Simulation summary

Formula & System & Theory & Remark & Result \\
\hline
(0001) face of beta-Si₃N₄ carrying 6.0 NH₂ and 6.0 NH groups per square nanometer & etch step (*N)2(*NH)Ti(NH2) + HF(g) → (*N)2(*NH)TiF + NH3(g) (HF replacing NH2; Ti in place of the reacting Si atom), in-plane cell area of 1.50 nm² & HSE06-D3(BJ)//r²SCAN+rVV10 with a ωB97M-V cluster correction & r2SCAN+rVV10 missed its lab check on barriers; a higher saddle may lie on the way; the saddle covers only a later part of the step & E_act (measured from the beginning of the reaction pathway) 0.04 eV; transition-state energy minus the sum of the isolated reactant energies -1.26 eV; overall Ea (max. rise from any state to a later one, incl. desorption) 0.21 eV \\
hydroxylated (101) face of α-cristobalite (SiO₂) bearing 4.9 Q³ silanols per nm² & etch step (*NH)SiF3 + HCl(g) → *NH2 + SiClF3(g) (HCl breaking the last Si-N back bond), in-plane cell area of 1.63 nm² & rev-vdW-DF2//r²SCAN+rVV10 & r2SCAN+rVV10 missed its lab check on barriers; a higher saddle may lie on the way; the reference surface relaxed to a lower form; the saddle covers only a later part of the step & reaction barrier measured from the adsorbed initial state 0.22 eV; transition-state energy minus the sum of the isolated reactant energies -0.18 eV; overall Ea (max. rise from any state to a later one, incl. desorption) 0.34 eV \\
ZnF₂ surface with (110) orientation & ligand transfer F* + SiBr4 → Br* + SiFBr3, which hands Br to a top Zn atom (originally bonded to 5 F), cell area 1.65 nm² & RPBE//r²SCAN+rVV10 & r2SCAN+rVV10 missed its lab check on barriers & reaction barrier with respect to the adsorbed reactant 0.69 eV; relative energy of the transition state, with the separated reactants as zero 1.05 eV; reverse activation barrier relative to the adsorbed products 0.87 eV \\
(111) surface of germanium with every outermost atom terminated by a single hydrogen atom & etch step (*Ge)3GeH + N2O(g) → (*Ge)2GeH-O-*Ge + N2(g) (N2O inserting O into the Ge-Ge back bond), in-plane cell area of 1.25 nm² & HSE06-D3(BJ)//r²SCAN+rVV10 with a ωB97M-V cluster correction & r2SCAN+rVV10 missed its lab check on barriers; a lower path may exist & reaction barrier measured from the adsorbed initial state 2.51 eV; transition-state energy minus the sum of the isolated reactant energies 2.35 eV; Ea,rev (from adsorbed products) 5.18 eV; overall Ea (max. rise from any state to a later one, incl. desorption) 2.51 eV \\
Re(0001) with 1.0 Cl/nm² on the terrace & etch step *ReO3 + *Cl → ReO3Cl(g) (the Re is an adatom, and takes Cl from the terrace), cell area 1.05 nm² & RPBE//r²SCAN+rVV10 & not checked against measurements; a higher saddle may lie on the way; a lower path may exist; the products lie above the transition state; the saddle covers only part of the step & ΔE‡ 0.52 eV; overall activation barrier including product desorption (maximum energy increase from any state to a subsequent one) 2.18 eV \\
zinc-blende ZnS(110), with one H2S for each top Zn, a third of them split into SH and H & etch step *Zn + *SH + HF(g) + H2O(g) → *Zn-F + H2O(g) + H2S(g) (HF turning SH into H2S, with H2O as the proton's relay), 1.22 nm² cell & HSE06-D3(BJ)//r²SCAN+rVV10 & not checked against measurements; a lower path may exist; the reference surface relaxed to a lower form & reaction barrier with respect to the adsorbed reactant 1.24 eV; relative energy of the transition state, with the separated reactants as zero 0.13 eV \\
pristine Nb(110) surface & reaction N2H4 → NHNH2* + H* (dissociative adsorption), surface supercell of 1.23 nm² & rev-vdW-DF2//r²SCAN+rVV10 & r2SCAN+rVV10 missed its lab check on barriers & activation energy with respect to the adsorbed reactant 0.40 eV; ΔE‡ measured from the infinitely separated reactants -1.14 eV; energy barrier of the reverse step 1.59 eV \\
amorphous In₂O₃ network & reaction In-O + NH3 → In-NH2 + H-O of one molecule with one In-O bond, bond with the minimum transition-state energy among those sampled & r²SCAN+rVV10 & barely checked against measurements; a learned potential made the glass; probably about 0.2 eV too low, to judge by coupled cluster on molecules; the search is unsure in glasses with a metal & activation barrier ΔE‡ referenced to the molecule's most stable precursor state at the bond 0.31 eV \\
hydroxylated (0001) slab of hexagonal La₂O₃ bearing 10.0 OH per square nanometer of surface & reaction O-H* + O-La(C5H5)2* → (O)2La(C5H5)* + CpH (later ligand exchange; following O-H* + LaCp3 → O-La(C5H5)2* + CpH; the grafted La is bonded to one O and two OH of the surface), surface supercell of 1.20 nm² & r²SCAN+rVV10 & this method missed its lab check on barriers & forward reaction barrier, Ea,fwd 1.08 eV; Ea,rev (from adsorbed products) 0.03 eV; effective energy barrier including the desorption step (largest climb from any state to any later state) 1.81 eV \\
2×1 reconstruction of the clean Ge(001) surface & reaction Bi (second layer) + Ge (top layer) → Bi (top layer) + Ge (second layer) (direct exchange between the top two layers; the two bonded atoms swap places directly, with no adatom or vacancy to help), surface supercell of 2.56 nm² & r²SCAN+rVV10 & not checked against measurements; its electronic state is in doubt; may be too high, as neighbouring dimers tilt alike at a saddle & forward reaction barrier, Ea,fwd 0.79 eV; energy barrier of the reverse step 1.81 eV \\
clean (10-10)-oriented GaN surface & reaction PH3(g) → PH2* + H* (dissociative adsorption; PH2 goes to the Ga atom and H to the N atom) at two top atoms that face each other across a trough (bare Ga and bare N), surface supercell of 1.32 nm² & ωB97M-V//r²SCAN+rVV10 & r2SCAN+rVV10 missed its lab check on barriers & activation energy with respect to the adsorbed reactant 0.38 eV; ΔE‡ measured from the infinitely separated reactants -0.61 eV; energy barrier of the reverse step 1.28 eV \\
bare RuO2(110) & reaction Si2Cl6 → SiCl3* + SiCl3* (dissociative adsorption; SiCl3 = trichlorosilyl), 1.18 nm² cell & r²SCAN+rVV10 & this method missed its lab check on barriers; no saddle was found; r2SCAN+rVV10's magnetism here may be an artefact; the barrier from the intact adsorbed state is unknown & ΔE‡ (from the start of the path) 0.00 eV \\